First-principles data

According to PET-MAD-S 1.6 (machine-learned potential), a neutral hydrogen interstitial in Mg2Cd5ZnS8 in Cm (32-atom supercell, elemental reference states) has an E_form of 1.39 eV.

At the DFT (LDA) level, a neutral Sr-on-Zn antisite in SrPtZn in P4/nmm (24-atom cell, from the pure elements) (remark: doubtful: it includes the strain energy of another functional's geometry) shows an E_form of 0.32 eV.

At the DFT (LDA) level, a neutral magnesium-on-nickel antisite defect in MgNiO3 in R-3 (40-atom supercell, elemental reference states) (remark: doubtful: it includes the strain energy of another functional's geometry) shows an E_form of -0.87 eV.

At the DFT (r2SCAN) level, a neutral hydrogen interstitial in TiCoNi2Al4 in P4/mmm (32-atom supercell, elemental reference states) shows an E_form of 0.17 eV.

At the hybrid DFT (HSE06) level, a neutral oxygen monovacancy (site 4 of 5) in NaBaScSi2O7 in P21/m (24-atom supercell, elemental reference states) shows an E_form of 6.01 eV.

At the DFT (LDA) level, a neutral cadmium monovacancy in K4CdBi2 in R-3m (28-atom supercell, elemental reference states) (remark: doubtful: it includes the strain energy of another functional's geometry) shows an E_form of 1.13 eV.

According to DFT (PBEsol), a neutral gallium monovacancy (site 1 of 2) in In3Ga2Al2P7 in R3m (42-atom supercell, elemental reference states) (remark: doubtful) has an E_form of 3.14 eV.

According to hybrid DFT (HSE06), a neutral Sc vacancy (site 3 of 3) in Sc3PTe in P-1 (30-atom cell, from the pure elements) (remark: doubtful: it includes the strain energy of another functional's geometry) has an E_form of 1.34 eV.

According to MACE-MPA-0 (machine-learned potential), a neutral germanium monovacancy in Ni3GeSi2 in P21/m (24-atom supercell, elemental reference states) has an E_form of 0.89 eV.

At the r²SCAN+SOC level, a neutral niobium-on-tantalum antisite defect (3-fold site) in TaNbC2 in P31m (36-atom supercell, elemental reference states) (remark: doubtful: it includes the strain energy of another functional's geometry) shows an E_form of -0.11 eV.

At the DFT (LDA) level, a neutral H interstitial in Ge3C2 in Imm2 (30-atom cell, Ge-rich) (remark: doubtful: it includes the strain energy of another functional's geometry) shows an E_form of 0.99 eV.

At the mBEEF level, a neutral Al-on-Co antisite (14-fold site) in FeCoAl in P3m1 (36-atom cell, from the pure elements) (remark: doubtful: it includes the strain energy of another functional's geometry) shows an E_form of 0.08 eV.